Simulation summary

crystal; method; work of separation [J/m^2]; shortest interfacial contact distance [angstrom]; contact potential difference Φ(Y₅Ge₃) − Φ(Ru) [eV]
Y₅Ge₃(0001)/Ru(0001) interface; r²SCAN+rVV10; 3.22; 2.45; -1.75